Calculated properties

Compound  Case  Theory  Remark  Nearest surface Al distance from adsorbate Co [Å]  Shortest cobalt-cobalt bond from adsorbate to surface [Å]  Nearest surface Co distance from adsorbate C [Å]  Nearest surface Co distance from adsorbate H [Å]  Nearest surface Co distance from adsorbate Cl [Å]  Nearest surface Al distance from adsorbate Cl [Å]
Co(tmeda)(C2H5)Cl adsorbed on Al/Co-terminated CoAl(110)  tmeda: tetramethylethylenediamine  rev-vdW-DF2  the program warned about an electronic state; some starts fell apart, so it may be short-lived  2.40  2.68  2.17  1.65  2.29  2.72